First-principles data

Compound & Case & Functional & Remark & Initial-state Zn 1s binding-energy shift (relative to its element's mean in the defect-free film) [eV] & Initial-state Zn 1s binding-energy shift (relative to the same atom without the defect) [eV] \\
\hline
amorphous InGaZnO4 (cooled at 270 K/ps) & Zn atom (bonded to 4 O; 2.82 Å from the defect) at an O vacancy (charge +2; the missing O was bonded to 1 In, 1 Ga and 1 Zn; nearest metals In at 2.6 Å, Zn at 2.7 Å, Zn at 2.8 Å, Ga at 2.9 Å and In at 3.1 Å) & r2SCAN & not checked against measurements; a learned potential made the glass; includes a lasting rearrangement of the glass; without the cell's charged background, about 0.2 eV higher per unit of positive charge; with the core hole its sign may differ & 0.09 & 0.08 \\
amorphous oxide with a metal composition of In:Ga:Zn = 3:1:2 & Zn atom (bonded to 4 O; 3.57 Å from the defect) at an O vacancy (charge +2; the missing O was bonded to 2 In and 2 Zn; nearest metals Zn at 1.9 Å, In at 2.2 Å, In at 2.3 Å, Zn at 2.5 Å and In at 3.6 Å) & r2SCAN & not checked against measurements; a learned potential made the glass; without the cell's charged background, about 0.2 eV higher per unit of positive charge; with the core hole its sign may differ & 0.05 & 0.13 \\
amorphous oxide with a metal composition of In:Ga:Zn = 1:3:6 & Zn atom (neighbours O at 1.88, 1.93, 2.01 and 2.03 Å; nearest metal Zn at 3.03 Å; 2.42 Å from the defect) at interstitial H (charge +1; as a hydroxyl; nearest metals Ga at 2.4 Å, Zn at 2.4 Å, Zn at 2.6 Å, Ga at 3.2 Å and Zn at 3.4 Å) & r2SCAN & not checked against measurements; a learned potential made the glass; without the cell's charged background, about 0.2 eV higher per unit of positive charge; with the core hole its sign may differ & 0.19 & 0.41 \\
amorphous oxide of In and Zn in the atomic ratio 1:3 & Zn atom (bonded to 4 O; 3.74 Å from the defect) at an O vacancy (charge 0; the missing O was bonded to 2 In and 2 Zn; nearest metals Zn at 1.5 Å, In at 1.9 Å, In at 2.4 Å, Zn at 2.6 Å and Zn at 3.0 Å) & r2SCAN & not checked against measurements; a learned potential made the glass; it may ionize in a larger cell; includes a lasting rearrangement of the glass; with the core hole its sign may differ & 0.17 & -0.08 \\
amorphous oxide with a metal composition of In:Ga:Zn = 5:1:3 & Zn atom (bonded to 4 O; 3.88 Å from the defect) at interstitial H (charge +1; as a hydroxyl; nearest metals Zn at 2.2 Å, Ga at 2.5 Å, In at 2.7 Å, In at 2.7 Å and In at 2.7 Å) & r2SCAN & not checked against measurements; a learned potential made the glass; the structure isn't a minimum in HSE06; without the cell's charged background, about 0.2 eV higher per unit of positive charge; with the core hole its sign may differ & -0.10 & -0.02 \\
amorphous oxide with a metal composition of In:Ga:Zn = 4:2:3 & Zn atom (bonded to 4 O; 3.95 Å from the defect) at an O vacancy holding two H (charge +2; as one H on metal and a hydroxyl; the missing O was bonded to 2 In and 2 Ga; nearest metals Ga at 1.8 Å, Ga at 2.2 Å, In at 2.4 Å, In at 2.5 Å and Zn at 3.5 Å) & r2SCAN & not checked against measurements; a learned potential made the glass; without the cell's charged background, about 0.2 eV higher per unit of positive charge; with the core hole its sign may differ & 0.17 & 0.35 \\
amorphous oxide with a metal composition of In:Ga:Zn = 1:1:2 & Zn atom (bonded to 5 O; 3.28 Å from the defect) at an O vacancy holding one H (charge +1; as H on metal; the missing O was bonded to 2 In and 2 Zn; nearest metals Zn at 1.9 Å, In at 2.1 Å, In at 2.5 Å, Zn at 3.0 Å and Ga at 3.4 Å) & r2SCAN & not checked against measurements; a learned potential made the glass; without the cell's charged background, about 0.2 eV higher per unit of positive charge; with the core hole its sign may differ & 0.22 & 0.04 \\
amorphous In-Ga-Zn oxide (In:Ga:Zn = 1:1:4) & Zn atom (bonded to 5 O; to 4 O without the defect; 3.02 Å from the defect) at an O vacancy (charge 0; the missing O was bonded to 4 Zn; nearest metals Zn at 1.7 Å, Zn at 1.9 Å, Zn at 1.9 Å, Zn at 3.0 Å and In at 3.4 Å) & r2SCAN & not checked against measurements; a learned potential made the glass; with the core hole its sign may differ & 0.28 & 0.02 \\
amorphous oxide of Ga and Zn in the atomic ratio 1:5 & Zn atom (bonded to 4 O; 3.78 Å from the defect) at interstitial H (charge -1; as a hydroxyl; nearest metals Zn at 2.5 Å, Zn at 2.6 Å, Zn at 2.7 Å, Zn at 3.0 Å and Zn at 3.0 Å) & r2SCAN & not checked against measurements; a learned potential made the glass; it may ionize in a larger cell; metals trap two of the electrons, and in HSE06 such forms are almost never as stable as charge +1; without the cell's charged background, about 0.2 eV higher per unit of positive charge; with the core hole its sign may differ & -0.24 & 0.19 \\